compound, symmetry, system, theory, result
LiMgO4V, Cmcm, window: 700 1400, LDA, "strongest Raman line between 700 and 1400 cm⁻¹ 900 cm⁻¹; scattering efficiency of the strongest Raman line between 700 and 1400 cm⁻¹ 232.4 10⁻⁹ per cm and steradian; scattering efficiency of all the Raman lines between 700 and 1400 cm⁻¹, longitudinal ones aside 350.6 10⁻⁹ per cm and steradian; share of the strongest Raman line between 700 and 1400 cm⁻¹ in the spectrum's area 34 %; highest vibration at Γ, without the longitudinal shift 922 cm⁻¹"
O7Sc2Ti2, C2/m, -, Boltzmann equation in r2SCAN, "share of the lattice thermal conductivity that is tunnelling between modes in r2SCAN at 300 K 8.29 %; ratio of the best direction's lattice thermal conductivity to the worst's at 300 K by the Boltzmann equation in r2SCAN 1.20; lattice thermal conductivity in its worst direction at 300 K by the Boltzmann equation in r2SCAN 6.34 W/(m K); mean width of the phonons, as a share of their frequency, in r2SCAN at 300 K 2.9 %; mean lattice thermal conductivity at 300 K by the Boltzmann equation in r2SCAN 6.77 W/(m K)"